Calculated properties

crystal & case & theory & nearest surface Ir distance from adsorbate B [Å] & nearest surface Ir distance from adsorbate H [Å] & max. B-H bond length (adsorbate) [Å] \\
\hline
BH₃ adsorbed on Ir(111) with an F precoverage of 7.8 nm⁻² & 1.03 nm² cell & rev-vdW-DF2 & 2.12 & 1.82 & 1.34 \\